| Formula | Space group | Theory | Result |
|---|---|---|---|
| NiPt2Ge3 | C2/m | r2SCAN | ⟨V_Bader⟩(Ni) 12.2 Å^3; ⟨V_Bader⟩(Pt) 19.9 Å^3; ⟨V_Bader⟩(Ge) 14.7 Å^3 |
| YRh4In6 | I-42m | r2SCAN | ⟨V_Bader⟩(Y) 17.6 Å^3; ⟨V_Bader⟩(Rh) 21.3 Å^3; ⟨V_Bader⟩(In) 21.9 Å^3 |
| ScZrFeCo | F-43m | r2SCAN | ⟨V_Bader⟩(Sc) 10.5 Å^3; ⟨V_Bader⟩(Zr) 14.8 Å^3; ⟨V_Bader⟩(Fe) 19.0 Å^3; ⟨V_Bader⟩(Co) 18.9 Å^3 |
| La5Ir2Au | I4/mcm | r2SCAN | ⟨V_Bader⟩(La) 25.4 Å^3; ⟨V_Bader⟩(Ir) 29.9 Å^3; ⟨V_Bader⟩(Au) 38.4 Å^3 |
| ScZr2Rh | Immm | r2SCAN | ⟨V_Bader⟩(Sc) 12.4 Å^3; ⟨V_Bader⟩(Zr) 20.2 Å^3; ⟨V_Bader⟩(Rh) 28.6 Å^3 |
| ZnSnO3 | Pnma | r2SCAN | ⟨V_Bader⟩(Zn) 9.5 Å^3; ⟨V_Bader⟩(Sn) 9.7 Å^3; ⟨V_Bader⟩(O) 11.9 Å^3 |
| Ra2NbVO6 | I4/mmm | r2SCAN+U | ⟨V_Bader⟩(Ra) 23.1 Å^3; ⟨V_Bader⟩(Nb) 9.0 Å^3; ⟨V_Bader⟩(V) 8.3 Å^3; ⟨V_Bader⟩(O) 12.5 Å^3 |
| Ba3AgAu | P-1 | r2SCAN | ⟨V_Bader⟩(Ba) 40.5 Å^3; ⟨V_Bader⟩(Ag) 40.0 Å^3; ⟨V_Bader⟩(Au) 46.9 Å^3 |